Simulation summary

Crystal  Symmetry  Functional  Average linear thermal expansion coefficient at 300 K (r2SCAN+U) [ppm/°C]  r²SCAN+U average coefficient of linear thermal expansion between 300 and 1000 K [ppm/°C]  Mode-averaged Gruneisen parameter ⟨γ⟩ at T = 300 K calculated with r²SCAN+U  Thermal pressure coefficient (∂P/∂T)_V at 300 K (r2SCAN+U) [MPa/K]
CuMnVO4  Cmcm  r2SCAN+U+rVV10, quasi-harmonic to first order  10.6  11.7  1.39  3.89
spinel Ni2GeO4  -  r2SCAN+U, quasi-harmonic to first order  6.0  7.5  1.18  3.63